α-silicon nitride (P31c), Nb(Si) (site 2 of 2), substitution level 1/24 by WC (remark: doubtful: differences from other cells or methods may come from unequal k-meshes, smearings or other settings) → maximum local spin moment 0.674 Bohr magnetons
W2AlInO8 (C2/c) by GGA-PBEsol → formation energy -2.2 eV per atom
Cr4Nb4CN3 (Amm2) by GGA-PBEsol → mean density of states in a window of roughly ±0.4 eV centred on E_F 0.431 states/eV per atom
Y2Cr2C3 (C2/m) by r²SCAN → mean atomic volume 13 Å³ per atom
TaZrHfS6 (P312), isolated sheet, 1L by rVV10 → mean density of states in a window of roughly ±0.2 eV centred on E_F 0.448 states/eV per atom
LiPdH (P4/mmm), (110) surface, 21.4 Å film by GGA-PBEsol → vacuum work function 3.5 eV
Pd4Au5 (I4/mmm), (110) surface, 12.0 Å film by r²SCAN → mean nearest-neighbour (NN) spacing 2.817 Å, film thickness measured between the outermost atomic centers 10.06 Å, shortest nearest-neighbor distance 2.796 Å
GaAuCr4C2 (P-6m2) by MACE-MPA-0 (machine-learned potential) → mean atomic volume 12 Å³ per atom
InAu2Sb (Pmmn) by r2SCAN+rVV10 → mean density of states in a window of roughly ±0.2 eV centred on E_F 0.308 states/eV per atom
ZrVCN (R-3m) by vdW-DF3-opt2 → mean density of states in a window of roughly ±0.4 eV centred on E_F 0.489 states/eV per atom
Ti5Ge3O (P63/mcm), neutral V(O), 36-atom supercell by LDA → mean density of states in a window of roughly ±0.4 eV centred on E_F 0.613 states/eV per atom
Au2V4CN (P-3m1) by GGA-PBEsol (remark: without LO-TO splitting) → highest-frequency Γ mode without LO–TO splitting 733 cm^-1
PdTeSe(010) (P21/m), 5.9 Å thick by GGA-PBEsol → surface formation energy 0.7 J/m^2
NiIr3(110) (P4/mmm), 3.8 Å thick by GGA-PBEsol → vacuum work function 5.6 eV
AlInLa(11-20) (P-6m2), 9.5 Å thick by PET-OMat-S (machine-learned potential) → surface formation energy 0.9 J/m^2
V2CS2 (P-3m1) by LDA → calculated bandgap energy 0.0 eV